compound & symmetry & case & method & remark & result \\
\hline
hexagonal WMoS4 & P-6m2 & I-for-S substitution (IS) (next to 3 W), substitution level 1/16 & SevenNet-l3i5 (machine-learned potential) & doubtful: it includes the strain energy of another functional's geometry & energy of substitution 1.56 eV \\
Sc2Al3In3O12 & R3 & - & DFT-PBEsol & - & conduction-band effective mass 0.34 m_0 \\
orthorhombic Ag3Sn (100) surface & - & 9.6 Å thick film & r2SCAN+rVV10 & - & density of states N(E) averaged over approximately EF ± 0.2 eV 0.266 states/eV per atom \\
monoclinic FePtSi2 (001) surface & P21 & 4.7 Å thick film & DFT-HSE06 & doubtful: the step to a band edge, which was taken from another method's bands, may not hold here & computed electronic band gap 0.44 eV \\